Calculations on NH3* + F* -> NH2* + HF* on Mo (111) with harmonic transition-state theory on RPBE//rev-vdW-DF2 (remark: a lower minimum lies just before the saddle) yield a log10(k_f/s⁻¹) at 200 °C, per site at unit coverages of 0.6, a log10(k_f/s⁻¹) at 300 °C, per site at unit coverages of 2.6 and a log10(k_f/s⁻¹) at 400 °C, per site at unit coverages of 3.9. With ωB97M-V//ωB97X-D3(BJ), we obtain for gaseous Mn(CO)5 (name: pentacarbonylmanganese) a Mn 3d AO contribution to the excess-electron MO (optimized anion) of 49 %, a C 2p AO contribution to the excess-electron MO (optimized anion) of 27 %, an O 2p AO contribution to the excess-electron MO (optimized anion) of 19 % and a √⟨r²⟩ of the excess-electron orbital at the anion's equilibrium structure of 1.7 angstrom. Calculations on a Ga atom (bonded to 4 O; 2.86 Å from the defect) at an O vacancy holding two H (charge +2; as one H on metal and a hydroxyl; the missing O was bonded to 3 In; nearest metals In at 2.0 Å, In at 2.1 Å, In at 2.3 Å, Zn at 3.1 Å and In at 3.2 Å) in InGaZnO4 with an amorphous structure with HSE06 on r2SCAN geometries (remark: such values missed their lab check; a learned potential made the glass) yield a NQCC C_Q for Ga-71 of -19.4 MHz. With transition-state theory on r2SCAN+rVV10, we obtain for MoO2Br2 adsorbed on a full inhibitor layer of (dimethylamino)trimethylsilane (bound by SiMe3(NMe2) + H* → SiC3H9* + C2H7N; 2.8 per nm²) on amorphous SiO2 surface with an OH density of 4.1 nm⁻² (surface cell area 1.45 nm², p = 10 Pa) (remark: not checked against measurements; one patch of a glass that a learned potential made; the slab has a lower form; with estimated vibrations) a common logarithm of the fraction of sites occupied by the intact molecule at equilibrium at 400 °C, disregarding reactions of -10.5. With r2SCAN ΔSCF on r2SCAN+rVV10 geometries, we obtain for a Cl atom (bonded to Si of the surface; Cl-surface Si 2.12 Å) of reacted GeCl4 (split into Cl3Ge (on Ni and Si) and Cl (on Si)) on clean NiSi(010) surface (indexed in Pnma with b as the shortest axis) (surface concentration Γ = 0.89 nm⁻²) (remark: its lab check passed, but had no case like this; the thin slab distorts; the surface is metastable, as it has a lower form; other products may be lower) a Cl 2p3/2 binding energy (referenced to the Fermi level, calibrated to one measured line) of 198.64 eV. With r2SCAN meta-GGA, we obtain for diffusion of Zn along the Σ9 (221)[1-10] symmetric tilt grain boundary of fcc Al (remark: this method missed its lab check) an energy change on segregation from the lowest-energy site in bulk Al (negative if energetically favourable) of -0.15 eV. Calculations on FeSi-type CoSi (geometry optimized at the r²SCAN level) with GGA-PBEsol yield a resistivity–mean free path product, constant-λ approximation of 99.9 ×10⁻¹⁶ Ω m². Calculations on the reaction of H2O2 with VO(OH)2–OVO(OH)2 (model compound for V2O5) in water that cleaves the V–O linkage but not the reagent's O–O bond (3 additional explicit water molecules, 1 M etchant, pathway in which the metal first binds the incoming group) with LC-ωPBE-D3(BJ)/SMD//B3LYP-D4 (remark: this method missed its lab check; includes the metal's uptake of water; the metal may hold too few waters; forms with a further bridge, which can be much lower, were left out) yield a relative Gibbs energy of TS4 (hydrogen transfer, 25 °C, separated reactants taken as zero) of 21.6 kJ/mol, a Gibbs energy of the fourth intermediate relative to the separated reactants (with the bond whole and a new group other than water on the metal, 25 °C) of 16.4 kJ/mol, a G(TS5, V–O cleavage) − G(separated reactants) at 25 °C of 44.7 kJ/mol and a product-complex free energy at 25 °C, referenced to the free reactants of 20.4 kJ/mol. Calculations on the reaction O-[C4H12NSi]* + Hf(NMe2)4 → O-Hf(NMe2)3* + [C4H12NSi]NMe2* (Hf(NMe2)4 = tetrakis(dimethylamido)hafnium) at a full inhibitor layer of bis(dimethylamino)dimethylsilane (bound by SiMe2(NMe2)2 + H* → SiC4H12N* + C2H7N; 2.3 per nm²), less one molecule per cell, on hydroxylated m-ZrO2(-111) with 4.5 bridging OH/nm² (surface cell area 1.33 nm², p = 10 Pa) with transition-state theory on HSE06-D3(BJ)//r2SCAN+rVV10 (remark: not checked against measurements; an unconfirmed saddle; with estimated vibrations) yield a log10 of the first-order rate constant for reaction of the adsorbed species, in s⁻¹, at 250 °C of -24.9. Calculations on CCHCHC adsorbed on Rh(211) with rev-vdW-DF2 yield a shortest C–Rh bond length between adsorbate and surface of 1.98 angstrom, a d_C–C of the adsorbed species of 1.46 angstrom and a d(C–H) in the adsorbate of 1.10 angstrom. Calculations on the reaction SiMe3(NMe2) → SiMe3* + NMe2* (SiMe3(NMe2) = (dimethylamino)trimethylsilane) on bare Pt(111) (1.07 nm² cell, gas at 10 Pa) with transition-state theory on r2SCAN+rVV10 (remark: this method missed its lab check on sticking probabilities; its electronic state is in doubt; with estimated vibrations) yield a log10 A (s⁻¹), reaction from the adsorbed state, 250 °C of 11.7 and a log10 of the first-order rate constant for reaction of the adsorbed species, in s⁻¹, at 250 °C of 2.7. Calculations on the reaction Ru(dmpd)2* + O* → Ru(dmpd)* + CH3C(CH2)CHC(CH2)(CH3)O* on Ru(10-15) (dmpd: 2,4-dimethylpentadienyl) with optB88-vdW//rev-vdW-DF2 (remark: the same calculation in rev-vdW-DF2 missed its lab check; a much lower path may exist; only an estimate, as no saddle converged) yield a reaction barrier referenced to the separately adsorbed reactants of 2.50 eV. Calculations on the reaction Al(CH3CH(CH2)CH3)(acac)* → Al(CH3CH(CH2)CH3)* + acac* on Al/Rh-terminated RhAl(110) (acac: acetylacetonate) with harmonic transition-state theory on rev-vdW-DF2 (remark: this method missed its lab check on barriers; no saddle was found on the path) yield a log10 k_f(200 °C) in s⁻¹ of 0.4, a log10 k_f(300 °C) in s⁻¹ of 2.9, a log10 k_f(400 °C) in s⁻¹ of 4.7 and a lg(k_rev/s⁻¹) at 300 °C, site-normalised, unit coverages of 9.4. With HSE06 hybrid DFT, we obtain for ZrO2:Bi (Pca2₁, 6.25% cation-site substitution, 1.56% of O sites vacant for charge balance) (fully relaxed (zero stress), one Zr30Bi2O63 SQS realization, single ferroelectric domain, Voigt axes 1 ∥ long lattice vector and 3 ∥ P counted from fluorite) (remark: not checked against measurements) a piezoelectric charge constant d33 of -1.3 pm/V, a piezoelectric charge constant d31 of -5.4 pm/V, a piezoelectric charge constant d32 of -2.8 pm/V, a piezoelectric charge constant d15 of -5.6 pm/V, a piezoelectric charge constant d24 of 6.9 pm/V and a d33,f piezo coefficient of a clamped thin film (c-axis direction) of -3.57 pm/V. Calculations on a Si atom (bonded to 1 O at 1.61 Å and 3 C at 1.84 to 1.98 Å; 2.2 Å from the defect's centre; 0.2 Å into the 4H-SiC from the interface at the C face (000-1) of 4H-SiC) at interstitial C (charge +2; 2.3 Å into the 4H-SiC from the interface at the C face (000-1) of 4H-SiC) in a stack of SiO2 on the basal planes of 4H-SiC with HSE06 hybrid DFT (remark: one small model of the interface) yield a q_Si (IAO, ground state) of 1.37 e. Calculations on a Cl atom (bonded to Mo, and to Al and 2 Ru of the surface) of intact adsorbed MoO2Cl2 on clean RuAl(110) surface (surface concentration Γ = 1.00 nm⁻²) with r2SCAN on r2SCAN+rVV10 geometries (remark: partly dissociated, with a bond stretched by over 18%; at best metastable, as a reacted form is lower) yield an atoms-in-molecules (AIM) charge on Cl in the ground state of -0.67 e, a net Bader charge of the core-ionized chlorine atom, core-hole charge included of -0.12 e and an adsorbate Bader electron gain in the core-hole state (overstates charge transfer) of 0.60.